Simulation summary

a-InGaZnO4 at a low density of 5.53 g/cm³, O atom (neighbours Ga at 1.85 Å (which has 4 O), Ga at 1.88 Å (4 O), Zn at 2.05 Å (5 O); 2.61 Å from the defect) at interstitial H (charge -1; as H on metal; nearest metals Ga at 1.7 Å, Ga at 2.0 Å, Zn at 2.9 Å, Ga at 2.9 Å and Ga at 3.4 Å)
functional: r²SCAN
remark: not checked against measurements; a learned potential made the glass; usually not the lowest form at this charge; includes a lasting rearrangement of the glass; without the cell's charged background, about 0.2 eV higher per unit of positive charge; with the core hole its sign may differ
initial-state O 1s binding-energy shift (relative to its element's mean in the defect-free film): -0.30 eV
initial-state O 1s binding-energy shift (relative to the same atom without the defect): -0.73 eV